DFT results

AgCu2PS4 [Pmn21] / r2SCAN / volume: 18 Å³/atom
Ca2C3 [Pnnm] / PET-OMat-S (machine-learned potential) / volume: 17 Å³/atom
Ba3BeN2O [P4/mmm] / PBEsol / volume: 20 Å³/atom
Ag2Pt5 [I4/mmm] / r²SCAN+SOC / volume: 16 Å³/atom